rev-vdW-DF2 run on KH (Fm-3m), (110) surface, 15.9 Å film finished: electron affinity (EA) = 1.35 eV